DFT results

compound & symmetry & case & functional & remark & substitution energy [eV] \\
\hline
orthorhombic CuSrO2 & - & substitutional silver on the strontium site, 1 out of 8 & DFT (PBEsol) & - & 5.71 \\
Zn2Cd4S3Te3 & P3m1, no. 156 & substitutional gallium on the cadmium site (site 2 of 4), 1 out of 12 & PET-OMat-S (machine-learned potential) & - & 0.82 \\
SnTaS3Se & P3m1, no. 156 & substitutional nitrogen on the sulfur site (site 2 of 3), 1 out of 12 & PET-MAD-S 1.6 (machine-learned potential) & doubtful: it includes the strain energy of another functional's geometry & 2.47 \\
Ni2ZrSi2 & I4/mmm, no. 139 & substitutional iron on the nickel site, 1 out of 10 & DFT (LDA) & doubtful: it includes the strain energy of another functional's geometry & 0.51 \\
Li2KAs & Pmmn, no. 59 & substitutional manganese on the lithium site, 1 out of 32 & PET-OMat-S (machine-learned potential) & - & 1.47 \\
PbMgKCs & Pm, no. 6 & substitutional antimony on the lead site, 1 out of 12 & DFT (r2SCAN) & - & -0.78 \\
Sn4CuAu3 & P-3m1, no. 164 & substitutional antimony on the tin site (site 1 of 4), 1 out of 24 & DFT (r2SCAN) & - & 0.18 \\
Al2Ca3P4 & C2/c, no. 15 & substitutional zinc on the aluminum site, 1 out of 8 & hybrid DFT (HSE06) & - & 1.79 \\